Task: estimate the DFT (PBEsol) result for Sn2Zn2SrBa (space group P-3m1, No. 164).
Answer: formation energy per atom -0.55 eV atom⁻¹

Task: estimate the r²SCANh result for CdKP (space group P4/nmm, No. 129).
Answer: calculated Eg^dir 1.505 eV

Q: What does SCAN0 give for K2S2O5 (space group P21/m) (-2.25% biaxial strain in the (001) plane, other dimensions held)?
A: The calculated Eg^dir is 5.997 eV.

Q: What does r²SCAN+rVV10 give for CdI2-type SiS2 (+2.4% shear strain between [11-20] and [0001])?
A: The calculated E_gap is 1.68 eV.

Q: What does SCAN give for ZnMgO2 (space group Cmmm, No. 65) (+0.75% biaxial strain in the (001) plane)?
A: The calculated E_gap is 2.47 eV.
As measured, Mg0.5Zn0.5O (alloy) has a band gap of 4.5 eV (film, metastable solid solution).

Task: estimate the PET-OMAD-S+D3(BJ) (machine-learned potential) result for In3Al2As2Sb3 (space group Imm2).
Answer: directionally averaged lattice thermal conductivity κL at 300 K 6.811 W/m·K and Tr(κL)/3 at 300 K with zero isotopic mass variance 6.835 W/m·K

Q: What does DFT (PBEsol) give for GaBAsSb (space group Cc, No. 9) (remark: without LO-TO splitting)?
A: The maximum zone-center phonon frequency (no LO-TO splitting) is 587 cm-1.

Task: estimate the r2SCAN meta-GGA result for TaScO4 (space group C2/c, No. 15) (on the lattice of LuTaO4).
Answer: softest optical mode frequency at q = 0 (negative if unstable) 79.68 cm-1, orientationally averaged electronic relative permittivity εr,∞ 4.849 and long-wavelength refractive index n∞ averaged over polarisation directions 2.202

Task: estimate the PET-MAD-S 1.6 (machine-learned potential) result for Pt10RhIr (space group C2/m, No. 12) (+3% biaxial strain in the (001) plane) (remark: without LO-TO splitting).
Answer: maximum zone-center phonon frequency (no LO-TO splitting) 187 cm-1

Task: estimate the SevenNet-l3i5 (machine-learned potential) result for TiWTaC3 (space group Imm2) (remark: without LO-TO splitting).
Answer: maximum zone-center phonon frequency (no LO-TO splitting) 654 cm-1

Task: estimate the PET-OMat-S (machine-learned potential) result for Ti3Sc (space group Cmcm, No. 63).
Answer: V/N 18.8 Å^3/atom

Task: estimate the r2SCAN meta-GGA result for Zr3HfC4 (space group Cm, No. 8) (on the lattice of HfZr3B4) (remark: without LO-TO splitting).
Answer: maximum zone-center phonon frequency (no LO-TO splitting) 545 cm-1

Task: estimate the SCAN result for HfTi3 (space group Amm2, No. 38) (on the lattice of Ti3Nb).
Answer: density of states within about 0.2 eV of the Fermi energy 1.138 states/eV per atom and average Fermi velocity 2.655 10⁵ m/s

Task: estimate the HISS+SOC result for TeS2 (space group P41212, No. 92).
Answer: calculated E_gap 2.01 eV

Task: estimate the HSE06 hybrid DFT result for Ru2SrBGe2 (space group P4/mmm, No. 123) (remark: doubtful: it includes the strain energy of another functional's geometry).
Answer: formation energy per atom -0.54 eV atom⁻¹

Q: What does DD-r²SCANH give for 2H delafossite AlCuO2?
A: The calculated E_gap is 3.83 eV.

Task: estimate the HSE06 hybrid DFT result for GaZn2AuBa (space group I4mm, No. 107) (remark: doubtful: it includes the strain energy of another functional's geometry).
Answer: formation energy per atom -0.41 eV atom⁻¹

Task: estimate the DFT (PBEsol) result for ZnCuAgGeS4 (space group I-4, No. 82).
Answer: Debye temperature from elastic wave velocities 301.9 K

Task: estimate the HSE06+D3 result for Al4Te3SeAt4 (space group P1, No. 1) (at 1 GPa).
Answer: longest Al bond length in the first coordination shell 2.672 Å and (V − V0)/V0 -9.681 %

Q: What does MACE-MPA-0 (machine-learned potential) give for Hg4ZnSe5 (space group I-4, No. 82)?
A: The elastic tensor component C44 is 22.37 GPa, the Poisson's ratio (Voigt–Reuss–Hill average) is 0.349, the polycrystalline P-wave velocity is 2.919 km s⁻¹, the transverse elastic wave velocity in the polycrystal is 1.405 km s⁻¹ and the Debye temperature from elastic wave velocities is 152.4 K.

Task: estimate the r2SCAN meta-GGA result for ZnHg2CdTe4 (space group R3m, No. 160).
Answer: formation energy per atom -0.36 eV atom⁻¹

Task: estimate the DFT (PBEsol) result for L12 Fe3Pt (space group Pm-3m) (remark: without LO-TO splitting).
Answer: maximum zone-center phonon frequency (no LO-TO splitting) 291 cm-1

Task: estimate the HSE06 hybrid DFT result for GaAlIn2P2Sb2 (space group Cm, No. 8) (-1.6% biaxial strain in the (010) plane).
Answer: calculated E_gap 1.26 eV

Task: estimate the r²SCAN+SOC result for PtRhIrTi (space group Pmmm, No. 47).
Answer: density of states within about 0.4 eV of the Fermi energy 0.513 states/eV per atom and mixing energy relative to TiIrPt2 and TiIrRh2 in the P4/mmm structure -45.96 meV/atom